Within GGA-PBEsol, In at the fcc Cu Σ9 (221)[1-10] symmetric tilt GB (Γ = 1/0.77 atoms/nm²) (remark: the same calculation in r2SCAN missed its lab check) is found to have a segregation energy at the most stable site, relative to a substitutional site in bulk Cu (negative = favorable segregation) of -0.36 eV.